Calculated properties

ferroelectric LiNbO3 (space group R3c), interstitial Ti by DD-RSH-CAM => transition level ε(4+/3+) measured from the VBM 3.93 eV, transition level ε(4+/3+) measured down from the CBM 2.28 eV, transition level ε(3+/2+) measured from the VBM 5.36 eV, transition level ε(3+/2+) measured down from the CBM 0.84 eV
GeIrS<sub>4</sub> (space group C2/m) by r²SCAN+rVV10 => theoretical single-layer band gap 0.00 eV
TiAg<sub>3</sub>Zn<sub>12</sub> (space group P4/mmm), Ag/Zn site exchange, charge: 0 by DFT-r2SCAN => antisite pair formation energy (nearby sites) -0.13 eV
LaHP2O7·3H2O (space group Aea2) by r²SCAN+rVV10 => monolayer electron affinity χ 1.93 eV, layer thickness z<sub>max</sub> − z<sub>min</sub> from atomic coordinates 8.18 Å, bulk layer spacing d 9.10 Å, d<sub>min</sub> (interlayer, atom to atom) 1.75 Å
(101)-oriented Sc<sub>2</sub>MgPd<sub>4</sub>Al surface (space group P4/mmm), a half layer of Pd termination above 2 Sc, 2 Pd and MgAl by DFT-r2SCAN => WF 3.54 eV
alpha-Al2O3 (space group R-3c), C on Al's site next to N on O's site by DFT-r2SCAN (remark: C_Al–N_O(-4) has rearranged away from the named sites; C_Al–N_O(-4) may not be converged; the host may rearrange around C_Al–N_O(-4)) => transition level ε(3-/4-) measured from the VBM 6.69 eV
(10-1)-oriented TcSbO<sub>2</sub>F<sub>8</sub> surface (space group P2<sub>1</sub>/c), O (out of OF<sub>2</sub>) termination above O, F (out of OF<sub>2</sub>), Tc (out of TcF), 2 F, F, 2 F, F (out of TcF), OF (out of OF<sub>2</sub>), Sb, O, Sb, 2 F (out of OF<sub>2</sub>) and TcF, from the bulk band edges by DFT-HSE06 => IP 10.31 eV
NbOCl2 (space group C2/m) by r²SCAN+rVV10 => layer thickness z<sub>max</sub> − z<sub>min</sub> from atomic coordinates 3.91 Å, bulk layer spacing d 6.23 Å, d<sub>min</sub> (interlayer, atom to atom) 3.50 Å
Sr2NiO4 (space group Fd-3m) by DFT-r2SCAN => magnetic moment at the Ni site 2.03 μ_B, magnetic moment at the O site 0.39 μ_B
Dy3AgGeS7 (space group P63), Fe on Dy's site by r²SCAN with HSE06 band edges => number of unpaired electrons outside 4f shells in charge state +2 3, number of unpaired electrons outside 4f shells in charge state +1 4, number of unpaired electrons outside 4f shells in charge state 0 5, number of unpaired electrons outside 4f shells in charge state -1 4, number of unpaired electrons outside 4f shells in charge state -2 3
Al<sub>4</sub>Sb<sub>3</sub>As (space group P-43m), Si substitutional on Al (SiAl) by DFT-HSE06 => transition level ε(+/0) measured from the VBM 1.42 eV, transition level ε(+/0) measured down from the CBM 0.02 eV
GeO2 (space group P42/mnm), Si migration by the vacancy mechanism, rutile, on Ge's site, paired with a vacancy of Ge, charge -4 by DFT-HSE06 => migration energy along [0 0 1] 2.67 eV, peak energy of the highest guest-atom jump 1.82 eV